Calculated properties

crystal  functional  remark  area-normalized resistance [fΩ m²]  R̄ (incident from (7 -5 10) grain) [%]  R̄ (incident from (3 -1 22) grain) [%]  specific Landauer conductance (per unit area) [×10¹⁵ S/m²]
(7 -5 10)/(3 -1 22) asymmetric GB (θ = 64°) of WSi2 (C11b)  PBEsol + Landauer transport  the same calculation in r2SCAN missed its lab check on pure metals' clean boundaries; a lower structure may exist; sensitive to the cell, as the crystal has few channels  13.5  67.6  69.3  0.05061